Computed values

According to r²SCAN+SOC, the neutral point defect V_Pd in thallium palladium fluoride (TlPdF3) in Pm-3m (40-atom supercell, elemental reference states) has a ΔEf of -0.65 eV.

At the BEEF-vdW level, the neutral point defect Pt_i in platinum copper selenide (Pt4CuSe8) in R-3m (26-atom supercell, elemental reference states) (remark: doubtful: it includes the strain energy of another functional's geometry) shows a ΔEf of 1.04 eV.

According to HSE, the neutral point defect Cu_Ni in intermetallic Ni2Cu13 in P-1 (Cu-rich limit, 30-atom supercell) (remark: doubtful: it includes the strain energy of another functional's geometry) has a ΔEf of 0.12 eV.

At the r²SCAN level, the neutral point defect v_V (6-fold site) in magnesium vanadium oxide (MgV4O10) in P-1 (30-atom supercell, elemental reference states) shows a ΔEf of 8.61 eV.